Ba3Cu4Al2 in C2/m, No. 12
functional: r2SCAN
absorptive part of the interband relative permittivity at 0.5 eV: 66
absorptive part of the interband relative permittivity at 0.75 eV: 40
absorptive part of the interband relative permittivity at 1 eV: 30
absorptive part of the interband relative permittivity at 1.25 eV: 24
absorptive part of the interband relative permittivity at 1.5 eV: 18
absorptive part of the interband relative permittivity at 2 eV: 12